| Compound | Space group | Case | Theory | Calculated energy gap [eV] |
|---|---|---|---|---|
| In6Ga2Se5S3 | P3m1 | +1.5% uniaxial strain along [1-100] | HSE06@PBE | 0.98 |